Computed values

| Compound | Space group | Functional | Formation energy [eV atom⁻¹] |
|---|---|---|---|
| KPr(SeO4)2 | P21/c | r2SCAN | -1.70 |
| Ce6PuCoSn2 | Fm-3m | r2SCAN | -0.51 |
| HgBr$_{2}$·H$_{2}$O | Cmc2$_{1}$, no. 36 | r2SCAN+rVV10 | -0.72 |
| La$_{4}$ZrN$_{5}$ | I4, no. 79 | r2SCAN | -1.60 |
| PuZrF$_{6}$ | Fm-3m, no. 225 | r2SCAN | -3.83 |
| NiMnP$_{2}$O$_{7}$ | C2, no. 5 | r2SCAN+U | -2.28 |
| CuAuSb$_{3}$ | P-6c2, no. 188 | r2SCAN | 0.10 |
| HfS$_{2}$ (hafnium disulphide) | P6$_{3}$/mmc, no. 194 | r2SCAN+rVV10 | -1.78 |
| W$_{2}$RhIr | Pmmm, no. 47 | r2SCAN | -0.23 |
| CaAl$_{4}$S$_{7}$ | Pmn2$_{1}$, no. 31 | r2SCAN | -1.42 |
| Cs$_{2}$RbHg$_{3}$F$_{12}$ | C2, no. 5 | r2SCAN | -1.90 |
| YMn2Al5 | I4/mmm, #139 | r2SCAN | -0.35 |
| Y$_{4}$NS$_{3}$ | Cmmm, no. 65 | r2SCAN | -2.15 |
| Sc$_{4}$O$_{4}$Se$_{3}$ | Amm2, no. 38 | r2SCAN | -2.89 |
| Sc$_{4}$HfAg$_{3}$ | P4/mmm, no. 123 | r2SCAN | -0.17 |
| NiGa$_{2}$GeO$_{6}$ | C2/c, no. 15 | r2SCAN+U | -1.91 |
| LaAg$_{8}$In$_{3}$ | P3m1, no. 156 | r2SCAN | -0.11 |
| Ni$_{3}$Zn$_{2}$As | R-3m, no. 166 | r2SCAN | -0.16 |
| Rb3CaV2F9 | P-3m1 | r2SCAN+U | -3.30 |
| CaMgAmNbO$_{6}$ | Pc, no. 7 | r2SCAN | -3.17 |
| K2Fe(TeO4)2·2H2O | P-1 | r2SCAN+U | -1.33 |
| TlBiZnCl$_{6}$ | P-31c, no. 163 | r2SCAN+rVV10 | -1.27 |
| Ca$_{2}$CuGe$_{3}$ | Fmmm, no. 69 | r2SCAN | -0.59 |
| LaPuCd$_{2}$As$_{2}$O$_{2}$ | P4mm, no. 99 | r2SCAN | -1.87 |
| TiRhPdAl | I-4m2, no. 119 | r2SCAN | -0.90 |
| Ce$_{2}$HfTaN$_{5}$ | Cmc2$_{1}$, no. 36 | r2SCAN | -1.68 |
| Cs$_{2}$PtTeO$_{6}$ | P-3m1, no. 164 | r2SCAN | -1.29 |
| Na$_{3}$Ce$_{2}$YSe$_{6}$ | C2/m, no. 12 | r2SCAN+rVV10 | -1.96 |
| Ba2Ag3Sn6 | P-62m | r2SCAN | -0.30 |
| Sc$_{3}$CoIr$_{2}$ | P-3m1, no. 164 | r2SCAN | -0.89 |
| ordered Mg$_{2}$PtGa$_{0.5}$Al$_{0.5}$ | P-6m2, no. 187 | r2SCAN | -0.73 |
| CsSrRhO$_{3}$ | C2/m, no. 12 | r2SCAN | -1.76 |